TiMo6(100) surface in Fmmm, 4.7-Å-thick slab / GGA-PBEsol / density of states within about 0.2 eV of the Fermi level: 1.031 states/eV per atom
Sc4Pd2NiZn(11-20) surface in R-3m, 6.9-Å-thick slab / r²SCAN / density of states within about 0.2 eV of the Fermi level: 0.716 states/eV per atom